DFT results

With r2SCAN, we obtain for hexagonal V4GeC2Sb (P-6m2, No. 187) an intensity reflection coefficient at 450 nm of 48 %, an intensity reflection coefficient at 550 nm of 52 %, an intensity reflection coefficient at 633 nm of 54 % and an intensity reflection coefficient at 650 nm of 54 %.
With HSE06, we obtain for orthorhombic MoVAlO7 (Pnma, No. 62) a calculated smallest direct band-gap energy E_g,dir of 3.86 eV and a calculated E_g (with SOC) of 3.86 eV.
Calculations on tetragonal BiIn2Pd5 (I4/mmm, No. 139) with r2SCAN yield a Pd–In nearest-neighbor distance of 2.72 angstrom, a Pd–Bi nearest-neighbor distance of 2.87 angstrom and a d_NN(Pd–Pd) of 2.87 angstrom.
Calculations on CaPd2Sb (Pnma) with r2SCAN yield a ρ × λ (worst axis) of 51.1 ×10⁻¹⁶ Ω m².
Calculations on orthorhombic GaSrGe (Imm2, No. 44) with r2SCAN yield a ρ × λ (worst axis) of 40.3 ×10⁻¹⁶ Ω m².
Calculations on hexagonal Co2Fe3Y (P6/mmm, No. 191) with r2SCAN yield a Fe–Co nearest-neighbor distance of 2.45 angstrom and an Y–Co nearest-neighbor distance of 2.92 angstrom.
With r²SCAN+U, we obtain for cubic U2La2O7 (Fd-3m, No. 227) an effective density of states in the valence band at room temperature of 1.3e+20 cm⁻³, a ΔE to next VB (same spin) of 0.06 eV and an energy spacing ΔE between the α- and β-spin valence-band tops of 2.87 eV.
Calculations on CaPt2Sn4 (Pnma) with r2SCAN yield an EFG V_zz (Ca) of 1.65 ×10²¹ V/m², a η_Q(Ca) of 0.38, an unsigned quadrupole coupling constant (QCC) of Ca of 1.63 MHz and a highest Ca NQR frequency of 0.344 MHz.
Calculations on monoclinic MoTa7 (C2/m, No. 12) with r2SCAN yield an intensity reflection coefficient at 450 nm of 47 %, an intensity reflection coefficient at 550 nm of 45 %, an intensity reflection coefficient at 633 nm of 48 % and an intensity reflection coefficient at 650 nm of 50 %.
With r2SCAN, we obtain for cubic SnCd6O8 (Fm-3m, No. 225) a m_e* of 0.20 m₀.
With r²SCAN with spin–orbit coupling, we obtain for orthorhombic GaBiAg2S4 (Pmn21, No. 31) a valence-band spin splitting of 0.00 meV, a VB spin-splitting coefficient α of 0.05 eV Å and a spin splitting of the conduction band of 58 meV.
Calculations on monoclinic ErHo2Rb3Te6 (C2/m, No. 12) with r²SCAN+rVV10 yield an Er–Te nearest-neighbor distance of 3.07 angstrom, a Ho–Te nearest-neighbor distance of 3.08 angstrom and a Rb–Te nearest-neighbor distance of 3.60 angstrom.
Calculations on orthorhombic AlZnON (Pca21, No. 29) with r2SCAN yield an EFG V_zz (N) of -1.24 ×10²¹ V/m², a η_Q(N) of 0.48, an unsigned quadrupole coupling constant (QCC) of N of 0.614 MHz and a highest N NQR frequency of 0.534 MHz.
With r2SCAN, we obtain for hexagonal Al9Fe2Ba (P6/mmm, No. 191) (remark: With all its spins parallel, the crystal lies 29 meV per spin above this order in r2SCAN, which is far less than in the model. So its spins don't follow the model, and none of these values can be relied on) an average on-site plus induced spin moment μ_s per Fe of 1.04 μ_B.
Calculations on K2ZrV2O8 (P-3) with r2SCAN yield an occupation n_3p per K atom of 6.0, a band center ε_3p − E_VBM of occupied K states of -11.20 eV, an occupation n_4d per Zr atom of 1.7, a band center ε_4d − E_VBM of occupied Zr states of -2.86 eV, an occupation n_3d per V atom of 3.0 and a band center ε_3d − E_VBM of occupied V states of -2.73 eV.
With r2SCAN, we obtain for RbNiRhS3 (P21/m) a mean Bader atomic volume of rubidium of 26.9 Å³, a mean Bader atomic volume of nickel of 11.1 Å³, a mean Bader atomic volume of rhodium of 14.1 Å³ and a mean Bader atomic volume of sulfur of 24.5 Å³.
Calculations on Ti2I3Br (Pmn21) with r²SCAN+U+rVV10 yield a net spin moment of 0.00 μB per atom.
With r2SCAN, we obtain for monoclinic K3EuP2O8 (P21/m, No. 11) a net spin moment of 0.43 μB per atom.
Calculations on orthorhombic perovskite TcSrO3 (Pnma, No. 62) with r2SCAN yield an unsigned quadrupole coupling constant (QCC) of Tc of 1.08 MHz and a highest Tc NQR frequency of 0.176 MHz.
Calculations on Ti10VSb5 (I422) with r2SCAN yield a mean Bader atomic volume of titanium of 13.0 Å³, a mean Bader atomic volume of vanadium of 17.9 Å³ and a mean Bader atomic volume of antimony of 28.6 Å³.
Calculations on cubic Mn5W (F-43m, No. 216) with r2SCAN yield a d_NN(Mn–Mn) of 2.35 angstrom and a W–Mn nearest-neighbor distance of 2.80 angstrom.
Calculations on hexagonal Ga3IrLa3Si2 (P-62m, No. 189) with r2SCAN yield a color coordinate L* of 78, a color coordinate a* of -2, a CIELAB b* of 0.00 and a chroma in the CIE L*a*b* colour space of 2.
With r2SCAN, we obtain for tetragonal Au2Pd9Nb (P4/mmm, No. 123) a N(E_F) including spin-orbit coupling of 0.76 per eV per atom.
Calculations on cubic Al12PdY4 (Im-3m, No. 229) with r2SCAN yield a color coordinate L* of 81, a color coordinate a* of 0.00, a CIELAB b* of 0.00 and a chroma in the CIE L*a*b* colour space of 0.00.
With r²SCAN+U, we obtain for triclinic CoV3P4O16 (P1, No. 1) a calculated band gap of 0.31 eV.
Calculations on monoclinic ULiI4Br2 (C2/m, No. 12) with r²SCAN+rVV10 yield a b-axis hole effective mass of 1.5 m₀, an effective mass of holes in a direction inclined at 12° to [10−1] of 2.6 m₀ and an effective mass of holes in a direction inclined at 11° to [101] of 4.0 m₀.
With r2SCAN, we obtain for orthorhombic Cs2TeOF4 (Cmcm, No. 63) a single-crystal elastic constant C11 of 42.7 GPa, a single-crystal elastic constant C12 of 11.9 GPa, a single-crystal elastic constant C13 of 25.4 GPa, a single-crystal elastic constant C22 of 24.0 GPa, a single-crystal elastic constant C23 of 11.1 GPa and a single-crystal elastic constant C33 of 44.0 GPa.
Calculations on SeF (P1) with r²SCAN+rVV10 yield a hole effective mass m_h* at 19° from [100] of 0.84 m₀, a hole effective mass at 19° from the normal to the ac plane of 2.0 m₀ and an effective mass of holes along c* of 12 m₀.
Calculations on tetragonal AlWMn2 (P4/mmm, No. 123) with r2SCAN yield an E_form of -0.06 eV/atom.
Calculations on monoclinic MnCoTlSe3 (P21/m, No. 11) with r2SCAN yield an ω_p of 0.39 eV, a r.m.s. Fermi speed of 1.18 ×10⁵ m/s, a resistivity–mean free path product (ρλ) of 433 ×10⁻¹⁶ Ω m², a lowest plasma frequency ω_p of 0.19 eV, a plasma frequency along the direction where it is highest of 0.57 eV and a product of resistivity and electron mean free path along the most favourable axis of 225 ×10⁻¹⁶ Ω m².
With r²SCAN+U, we obtain for tetragonal PuNaRb2OF5 (I4mm, No. 107) an unsigned quadrupole coupling constant (QCC) of Na of 0.204 MHz, a highest Na NQR frequency of 0.103 MHz, an EFG V_zz (O) of -1.61 ×10²¹ V/m², a η_Q(O) of 0.82, an unsigned quadrupole coupling constant (QCC) of O of 0.995 MHz and a highest O NQR frequency of 0.271 MHz.
Calculations on triclinic V2ZrMnO6 (P1, No. 1) with r²SCAN+U yield an electron effective mass at 20° from the normal to the bc plane of 3.7 m₀, a m_e* along [1−1−1] of 7.2 m₀ and an electron effective mass along an axis tilted 11 degrees from [01−1] of 13 m₀.